We ran HSE06 on Na2SiN2 (C2/m) and found that its theoretical smallest direct gap is 1.288 eV.
When LaBrI2 (Cmcm) ((010) biaxial strain, ε_∥ = +3%, ε_⊥ = 0) is calculated with rVV10 (remark: without LO-TO splitting), the top optical phonon is 148 cm-1.